Computed values

| formula | system | functional | remark | result |
|---|---|---|---|---|
| pristine Mo(110) | reaction [C5H4N]* + Mo(CO)6 → [C5H4N]Mo(CO)5* + CO at a full inhibitor layer of pyridine (bound by pyridine → C5H4N* + ½ H2; 4.6 per nm²), 1.54 nm² cell, gas at 10 Pa | transition-state theory on optB88-vdW//r2SCAN+rVV10 | not checked against measurements; a higher saddle may lie on the way; from a constrained structure, not a true saddle; with estimated vibrations | Arrhenius activation energy of the reaction from the adsorbed state (250 °C) 3.56 eV; log10 of the rate constant of the reaction from the adsorbed state in s⁻¹ (250 °C) -25.3; log10 of the reverse rate constant in s⁻¹ (250 °C) -3.6; log10 of the reaction probability per collision (250 °C) -37.4 |
| (0001)-oriented α-Al2O3 with its surface hydroxylated to 15.3 bridging OH per nm² | B atom (in B2H5; bonded to 4 H and B) of the adsorbed product of the step O-H* + B2H6 → O-B2H5* + H2, coverage 0.73 per nm² | r2SCAN+rVV10 | the product may have lower forms | shortest bond length B-H 1.19 Å; longest bond length B-H 1.28 Å; bond length B-B 1.80 Å; height above the adsorbate-free surface's top heavy atom 2.7 Å |
| Ir6 cluster on Ir(111) | lowest form found, unreacted with the surface | r2SCAN+rVV10 | this method missed its lab check | binding energy per atom against isolated adatoms (positive if bound) 1.04 eV; energy per atom relative to the bulk metal 1.12 eV; binding energy per atom against free atoms (positive if bound) 6.46 eV; energy to split into adsorbed clusters of 3 and 3 atoms 2.35 eV |
| clean TiN(100) surface | p-toluidine adsorbed, 1.16 nm² cell | r2SCAN+rVV10 | not checked against measurements | molecular adsorption energy (negative if bound) -1.52 eV |